Simulation summary

We ran DFT (r2SCAN) on orthorhombic Al2 Mg1 S4 [Pnma] (calculated at 600 K) and found that its lattice thermal conductivity within one 100 nm grain (a) is 1.6 W/(m K), its lattice thermal conductivity within one 100 nm grain (b) is 2.5 W/(m K) and its lattice thermal conductivity within one 100 nm grain (c) is 3.0 W/(m K).

We ran r²SCAN+rVV10 on monoclinic Co1 S1 [C2/m] (calculated at 300 K) and found that its lattice thermal conductivity within one 100 nm grain (a) is 6.2 W/(m K), its lattice thermal conductivity within one 100 nm grain (b) is 9.1 W/(m K) and its lattice thermal conductivity within one 100 nm grain (c) is 1.6 W/(m K).